Simulation summary

harmonic transition-state theory on RPBE//rev-vdW-DF2 gives the reaction Rh(C2H4)2(acac)* → Rh(C2H4)2* + acac* on Rh(111) precovered with 7.6 CO per nm² (1.57 nm² cell, acac: acetylacetonate) (remark: the barrier may be far too high, as the path may not begin at the reactant's lowest pose; DFT didn't follow the whole path; may be too fast, as any rise to the separated fragments isn't counted; the reactant is unbound in this method, so this means little) a 200 °C forward rate constant, log10(k/s⁻¹) of 3.7, a 300 °C forward rate constant, log10(k/s⁻¹) of 5.6 and a 400 °C forward rate constant, log10(k/s⁻¹) of 6.9.